First-principles data

DFT-LDA gives cubic AgCuAl (space group F$\bar{4}$3m) a formation energy from the elements of 0.08 eV atom⁻¹.

r2SCAN+D3(BJ) predicts that GaAl2P2As (space group Cm) (remark: doubtful: it includes the strain energy of another functional's geometry) has a formation energy from the elements of -0.61 eV atom⁻¹.

PET-OMat-S (machine-learned potential) gives rock-salt scandium(III) nitride (space group Fm$\bar{3}$m) a formation energy from the elements of -1.97 eV atom⁻¹. When it is measured, the formation enthalpy is -75 kcal/mol, or -1.63 eV/atom (298 K).

DFT (PBEsol) predicts that trigonal ScAlGaN$_{3}$ (space group P3m1) has a formation energy from the elements of -1.16 eV atom⁻¹.

DFT (PBEsol) gives HfZr2CN2 (space group P3m1) a formation energy from the elements of -1.63 eV atom⁻¹.

DFT-LDA gives orthorhombic AgHgS (space group Cmcm) (remark: doubtful: it includes the strain energy of another functional's geometry) a formation energy from the elements of 0.10 eV atom⁻¹.

r2SCAN meta-GGA gives Al2PSb (space group R-3m) a formation energy from the elements of -0.15 eV atom⁻¹.

DFT (PBE) predicts that tetragonal TiRuAgAl (space group I$\bar{4}$m2) has a formation energy from the elements of -0.29 eV atom⁻¹.

DFT-LDA predicts that cubic Cs$_{3}$RbI$_{4}$ (space group Pm$\bar{3}$m) has a formation energy from the elements of -1.97 eV atom⁻¹.

BLYP gives trigonal Pd$_{2}$AuSbSn (space group P3m1) a formation energy from the elements of -0.23 eV atom⁻¹.

RPBE gives C15 HfZn$_{2}$ (space group Fd$\bar{3}$m) a formation energy from the elements of -0.24 eV atom⁻¹.

DFT (PBE) gives tetragonal MoRuCo$_{2}$ (space group P4/mmm) a formation energy from the elements of 0.00 eV atom⁻¹.